compound & symmetry & system & method & remark & result \\
\hline
Sc₄BS₃ & Cmmm & (201)-oriented surface, terminated by Sc over Sc₂BS₃ & r²SCAN & - & Δz of surface Sc (positive away from the slab center) -0.26 Å \\
chalcopyrite BeSnAs2 & I-42d & Er on Sn's site & r2SCAN with HSE06 band edges & 4f levels left out & (0/-) thermodynamic transition level above the valence band edge 0.03 eV; (0/-) thermodynamic transition level below the conduction band edge 1.31 eV \\
half-Heusler BiNiDy & - & (100)-oriented surface, terminated by a half layer of Ni over DyBi & r²SCAN & - & work function 3.4 eV \\
Tm₃B₅O₁₂ & Pmna & Mg_Tm center, 8i site, fractional coordinates 0.14, -0.0, 0.31, growth regime where this defect forms most readily & r2SCAN with HSE06 band edges & further charges may be stable & E_f(q = 0, EF = E_VBM) 1.16 eV; E_f(q = -1, EF = E_VBM) 2.59 eV \\
L10 PdFe & - & isolated Ge impurity & r²SCAN & it replaces Fe & enthalpy of solution at saturation 0.50 eV; relaxation volume ΔV_rel 2.4 Å³ per solute atom \\
Zn₃Rh₄Hf & P4/mmm & (001)-oriented surface, terminated by 2 Zn over 2 Rh & r²SCAN & - & work function 3.7 eV \\
2H-WS2 & P63/mmc & interstitial K & DD-RSH-CAM & - & (+/0) thermodynamic transition level above the valence band edge 1.54 eV; (+/0) thermodynamic transition level below the conduction band edge 0.08 eV \\
AlAu₂Ba & Pnma & (101)-oriented surface, terminated by Au over Ba and Au & r²SCAN & - & isotropic surface stress f (tensile positive) 0.1 N/m \\
C12H10O2PbS2 & P21/c & (102) surface, ending in H over 2 H & r2SCAN+rVV10 & - & ESS − EV (filled surface states) 0.10 eV; isotropic surface stress f (tensile positive) 0.2 N/m \\
zircon-type ZrSiO₄ & - & Tiᵢ migration, doubly positive, unpaired electrons: 2 & HSE & this method missed its lab check & migration energy along the [0 0 1] direction 0.32 eV \\
m-HfO₂ & - & Nb_Hf-Va_Hf associate & HSE & the host may rearrange around Nb_Hf–v_Hf(+1); Nb_Hf–v_Hf can rearrange into a lower defect; shallow levels aren't counted & highest stable charge state q_max 1 e \\
calcite-type ScBO₃ & - & (101̄4)-oriented surface, terminated by O over ScBO, from the bulk band edges & r²SCAN & - & ionization potential 7.6 eV \\
TaCrAlO₆ & P4₂nm & - & r²SCAN & - & energy above the convex hull 63 meV/atom; E_coh per atom 6.37 eV per atom; crystal density 6.57 g/cm^3; DFT+SOC formation energy -2.804 eV per atom \\
Rb₂GeS₃ & C2/m & (201̄)-oriented surface, terminated by Rb over S & r2SCAN+rVV10 & - & surface energy per unit area 0.3 J m-2 \\
NaH₄PO₈S & P2₁ & (101)-oriented surface, terminated by Na over H, from the bulk band edges & r2SCAN+rVV10 & - & ionization potential 8.0 eV \\
AcBi3S6 & P21/m & Mn on Bi's site, site 2e at 0.34 0.25 0.9, in the growth that favours it most & r2SCAN+rVV10 with HSE06 band edges & - & E_f(q = -1, EF = E_VBM) 1.58 eV \\
Sr₆ScGaB₆O₁₈ & R3̄ & (314̄2)-oriented surface, terminated by SrO (out of Sr₂B₃O₄) over a half layer of O, a half layer of O, SrB₃O₃ (out of Sr₂B₃O₄) and SrO, from the bulk band edges & r²SCAN & - & CBM depth below vacuum 0.6 eV \\
CaAs2O6 & P-31m & As vacancy, in the growth that favours it most & r2SCAN with HSE06 band edges & - & E_f(q = -3, EF = E_VBM) 18.81 eV; E_f(q = -4, EF = E_VBM) 23.02 eV; E_f(q = -5, EF = E_VBM) 28.50 eV \\
Pd₁₀Mg₅Si₁₆ & F4̄3m & (100)-oriented surface, terminated by Pd over 4 Si & r²SCAN & - & surface energy per unit area 1.5 J m-2 \\
MgCaGe₂O₆ & C2/c & (110)-oriented surface, terminated by O over Mg, from the bulk band edges & HSE & - & ionization potential 8.5 eV \\
CdCu₂GeTeSe₃ & Cm & - & r2SCAN+rVV10 with HSE06 band edges & - & Fermi-level limit for hole doping measured upward from the top of the valence band -0.01 eV; EC − EF at the n-type dopability limit 0.22 eV \\
KNiGa2(PO4)3·2H2O & C2/c & (110) surface, ending in O over H, half a plane of O and P & r2SCAN+U & - & site-projected magnetic moment of the outermost Ni atoms 1.68 μ_B \\
Zn3TeS2 & Cc & S vacancy, site 4a at 0.4 0.26 0.64 & DD-RSH-CAM & further charges may be stable & (2+/0) thermodynamic transition level above the valence band edge 1.36 eV; (2+/0) thermodynamic transition level below the conduction band edge 1.73 eV; (0/2-) thermodynamic transition level above the valence band edge 2.46 eV; (0/2-) thermodynamic transition level below the conduction band edge 0.63 eV \\
BaAs₂O₆ & C2/c & Si_As center, reduced coordinates (0, 0.53, 0.25), position 4e & r2SCAN with HSE06 band edges & further charges may be stable & emission FWHM at 300 K for electron capture in charge state 0 0.91 eV \\